Simulation summary

[r²SCAN] Sc4InN5 in I4/m, tetragonal: formation energy = -1.71 eV/atom
[r2SCAN+U] NiSc2O5 in P2_1/m, monoclinic: density = 4.30 g/cm³, energy above competing phases = 270 meV/atom
[r²SCAN] ZnI2 in P-4m2: formation energy = -0.70 eV/atom [measured: ZnI2 (I41/acd): formation enthalpy = -49.98 kcal/mol (298 K)]
[r²SCAN] BaTi18N18 in P4/mmm, tetragonal: formation energy = -1.82 eV/atom